First-principles data

DFT (r2SCAN) predicts that PdAsS [P2₁3, cubic] has a G-modulus of 41 GPa and an E of 109 GPa.

DFT (r2SCAN) gives ScRhIr₅SnB [Imm2, orthorhombic] a G-modulus of 129 GPa and an E of 332 GPa.

DFT (r2SCAN) gives MnRu₃Si₄ [P1, triclinic] a G-modulus of 109 GPa and an E of 278 GPa.

r2SCAN+U predicts that Cu₃B₇O₁₃ [F4̄3c, cubic] has a G-modulus of 91 GPa and an E of 230 GPa.